According to EAM (force field), fluorite-type Al2Cu (Fm-3m) (+3% biaxial strain in the (001) plane) has a strain energy per atom of 27.72 meV atom⁻¹ and a mean in-plane stress σ_∥ (positive = tensile) of 8.987 GPa.
According to LDA, ordered In₀.₅Al₀.₅As₀.₅Sb₀.₅ (#156) ([11-20] axis strained uniaxially by +1%) has a strain energy per atom of 0.548 meV atom⁻¹ and a tension-positive uniaxial stress of 0.682 GPa.
According to MACE-MPA-0 (machine-learned potential), an ultrathin sheet of TaInPCl (in-plane ε_xx = ε_yy = +3%) has a strain energy per atom of 15.64 meV atom⁻¹ and a mean normal membrane stress (tension positive) of 3.248 N/m.
According to GGA-PBE, Sn2GeSi (C2/m) (+1.5% biaxial strain in the (100) plane) has a strain energy per atom of 4.457 meV atom⁻¹ and a mean in-plane stress σ_∥ (positive = tensile) of 1.641 GPa.
According to GGA-PBE, ZnSiN₂ (#156) (+2% (11-20) biaxial strain) has a strain energy per atom of 8.862 meV atom⁻¹ and a mean in-plane stress σ_∥ (positive = tensile) of 6.522 GPa.
According to EAM (force field), TaPt₃ (#59) (-1% (001) biaxial strain) has a strain energy per atom of 1.777 meV atom⁻¹ and a mean in-plane stress σ_∥ (positive = tensile) of -1.739 GPa.
At the PET-MAD-S 1.6 (machine-learned potential) level, ordered InAl₀.₅Ga₀.₅O₃ (#146) (-3% (0001) biaxial strain) shows a strain energy per atom of 28.70 meV atom⁻¹ and a mean in-plane stress σ_∥ (positive = tensile) of -14.98 GPa.
At the GGA-PBE level, MgCo6Ge3Si3 (P-6m2) (-2.4% biaxial strain in the (0001) plane) (remark: doubtful) shows a strain energy per atom of 18.00 meV atom⁻¹.